Task: estimate the WC result for CsCl-type ThBi.
Answer: electronic DOS in a window of about ±0.4 eV centered on the Fermi energy 0.977 states/eV per atom

Q: What does optPBE-vdW give for CoNi5S8 (F-43m)?
A: The electronic DOS in a window of about ±0.4 eV centered on the Fermi energy is 0.593 states/eV per atom.

Q: What does MS-PBEl give for AgCu<sub>2</sub>GaTe<sub>4</sub> (Pmm2, orthorhombic)?
A: The electronic DOS in a window of about ±0.4 eV centered on the Fermi energy is 0.564 states/eV per atom.

Q: What does r2SCAN meta-GGA give for In<sub>5</sub>GaTe<sub>8</sub> (I-4, tetragonal) (-1.5% uniaxial strain along [001])?
A: The electronic DOS in a window of about ±0.4 eV centered on the Fermi energy is 0.286 states/eV per atom, the energy relative to the unstrained structure is 0.707 meV atom⁻¹ and the σ (uniaxial, tension positive) is -0.473 GPa.

Q: What does r2SCAN meta-GGA give for Mg<sub>3</sub>Y<sub>3</sub>RhCuZn (P-6, hexagonal)?
A: The electronic DOS in a window of about ±0.4 eV centered on the Fermi energy is 0.720 states/eV per atom.

Q: What does DFT-LDA give for Ti2SSe3 (Pmm2)?
A: The electronic DOS in a window of about ±0.4 eV centered on the Fermi energy is 0.595 states/eV per atom.

Task: estimate the vdW-DF2 result for Au9AgIn2 (I4/mmm) (I4/mmm order with 56% unlike pairs).
Answer: electronic DOS in a window of about ±0.4 eV centered on the Fermi energy 0.329 states/eV per atom

Task: estimate the r2SCAN meta-GGA result for In5GaAs2Sb4 (Pm) (+1% uniaxial strain along [010], other dimensions held) (remark: doubtful).
Answer: electronic DOS in a window of about ±0.4 eV centered on the Fermi energy 0.462 states/eV per atom

Q: What does r2SCAN+D3(BJ) give for Hf4Se7Te (P3m1) (-3% biaxial strain in the (0001) plane)?
A: The electronic DOS in a window of about ±0.4 eV centered on the Fermi energy is 0.150 states/eV per atom, the energy relative to the unstrained structure is 21.39 meV atom⁻¹ and the direction-averaged in-plane stress σ<sub>ip</sub> (positive for tension) is -4.440 GPa.

Q: What does v2-sregTM give for copper zinc germanium sulfide (Ama2, orthorhombic)?
A: The electronic DOS in a window of about ±0.4 eV centered on the Fermi energy is 0.326 states/eV per atom.

Q: What does MVS give for HfZr<sub>3</sub>STe<sub>7</sub> (P3m1, trigonal) (-0.8% biaxial strain in the (0001) plane)?
A: The electronic DOS in a window of about ±0.4 eV centered on the Fermi energy is 0.204 states/eV per atom.

Q: What does HSE06 hybrid DFT give for CrAl4 (I4/m) (spins ferromagnetic)?
A: The electronic DOS in a window of about ±0.4 eV centered on the Fermi energy is 0.255 states/eV per atom, the spin polarization ratio near the Fermi energy is -5.17 % and the highest spin moment of any atom is 0.883 μ_B.

Task: estimate the v2-sregTM result for As<sub>8</sub>Te<sub>3</sub> (R-3m, rhombohedral) (at 2 GPa) (remark: doubtful: the k-mesh, or the interpolation on it, may be too coarse).
Answer: electronic DOS in a window of about ±0.4 eV centered on the Fermi energy 0.217 states/eV per atom

Q: What does DFT (PBEsol) give for NaLiAuF6 (P-31c) (on the lattice of NaLiCuF6) (remark: doubtful: the average over energy may be far from the value at the Fermi level itself, and can even change the other way)?
A: The electronic DOS in a window of about ±0.4 eV centered on the Fermi energy is 0.608 states/eV per atom.

Task: estimate the DFT (PBEsol) result for Ca7Sb3O2 (I4/mmm) (on the lattice of Ca7Bi3O2).
Answer: electronic DOS in a window of about ±0.4 eV centered on the Fermi energy 0.415 states/eV per atom, polycrystalline shear modulus in the Voigt-Reuss-Hill approximation 26.71 GPa, VRH Young's modulus 66.46 GPa, elastic stiffness coefficient c<sub>11</sub> 87.28 GPa, elastic stiffness coefficient c<sub>12</sub> 32.01 GPa and elastic stiffness coefficient c<sub>13</sub> 31.21 GPa

Task: estimate the r2SCAN+rVV10 result for BaGe6 (Cmcm).
Answer: electronic DOS in a window of about ±0.4 eV centered on the Fermi energy 0.247 states/eV per atom

Q: What does HSE06 hybrid DFT give for Fe5Ge2 (Ibam)?
A: The electronic DOS in a window of about ±0.4 eV centered on the Fermi energy is 0.362 states/eV per atom, the spin polarization ratio near the Fermi energy is -33.34 % and the highest spin moment of any atom is 2.927 μ_B.

Task: estimate the DFT (PBEsol) result for Nb<sub>11</sub>Ta (Cmmm, orthorhombic) (at 6 GPa).
Answer: electronic DOS in a window of about ±0.4 eV centered on the Fermi energy 1.347 states/eV per atom

Q: What does r2SCAN+D3(BJ) give for NbW<sub>2</sub>MoS<sub>8</sub> (Pmm2, orthorhombic)?
A: The electronic DOS in a window of about ±0.4 eV centered on the Fermi energy is 0.264 states/eV per atom.

Q: What does HSE06 hybrid DFT give for ZrHfGaC (P3m1, trigonal)?
A: The electronic DOS in a window of about ±0.4 eV centered on the Fermi energy is 0.259 states/eV per atom.

Q: What does optB88-vdW give for Al6 Ir1 Ni1 Ti4 (Imm2, #44)?
A: The electronic DOS in a window of about ±0.4 eV centered on the Fermi energy is 0.704 states/eV per atom.

Q: What does DFT (PBEsol) give for TiNbC (R3m, rhombohedral) (on the lattice of HfTiC)?
A: The electronic DOS in a window of about ±0.4 eV centered on the Fermi energy is 0.859 states/eV per atom.

Task: estimate the r2SCAN meta-GGA result for Ta<sub>2</sub>Ni<sub>12</sub>Si<sub>7</sub> (P-3, trigonal).
Answer: electronic DOS in a window of about ±0.4 eV centered on the Fermi energy 0.551 states/eV per atom

Q: What does DFT (PBEsol) give for Mg<sub>2</sub>Mo<sub>4</sub>NiRh<sub>5</sub> (I4/mmm, tetragonal)?
A: The electronic DOS in a window of about ±0.4 eV centered on the Fermi energy is 0.670 states/eV per atom.

Task: estimate the LAK result for Nb2MoAl (Fm-3m).
Answer: electronic DOS in a window of about ±0.4 eV centered on the Fermi energy 0.811 states/eV per atom

Q: What does HSE06 hybrid DFT give for Ru<sub>2</sub>ZnGa (I4/mmm, tetragonal)?
A: The electronic DOS in a window of about ±0.4 eV centered on the Fermi energy is 0.699 states/eV per atom.

Q: What does rev-vdW-DF2 give for Ge<sub>6</sub>NbTe<sub>8</sub> (R-3, rhombohedral)?
A: The electronic DOS in a window of about ±0.4 eV centered on the Fermi energy is 0.489 states/eV per atom.

Task: estimate the HSE06 hybrid DFT result for V<sub>3</sub>MoC<sub>4</sub> (I4/mmm, tetragonal).
Answer: electronic DOS in a window of about ±0.4 eV centered on the Fermi energy 0.431 states/eV per atom

Task: estimate the DFT (PBEsol) result for beta-NbPt<sub>3</sub>.
Answer: electronic DOS in a window of about ±0.4 eV centered on the Fermi energy 0.521 states/eV per atom

Task: estimate the DFT (PBEsol) result for La2Al4Si4ON (P4/mmm) (on the lattice of La2Rh4Si4ON).
Answer: electronic DOS in a window of about ±0.4 eV centered on the Fermi energy 0.542 states/eV per atom

Task: estimate the BLYP result for SnGe (Pmma).
Answer: electronic DOS in a window of about ±0.4 eV centered on the Fermi energy 0.188 states/eV per atom, polycrystalline shear modulus in the Voigt-Reuss-Hill approximation 23.58 GPa, VRH Young's modulus 57.86 GPa, Poisson's ratio (Voigt–Reuss–Hill average) 0.227, Vickers hardness (empirical model) 3.561 GPa and polycrystalline longitudinal sound velocity 3.697 km/s

Task: estimate the DFT (PBEsol) result for HfZr<sub>5</sub>C<sub>6</sub> (C2/m, monoclinic) (+2.25% biaxial strain in the (100) plane).
Answer: electronic DOS in a window of about ±0.4 eV centered on the Fermi energy 0.163 states/eV per atom, energy relative to the unstrained structure 18.50 meV atom⁻¹ and direction-averaged in-plane stress σ<sub>ip</sub> (positive for tension) 10.51 GPa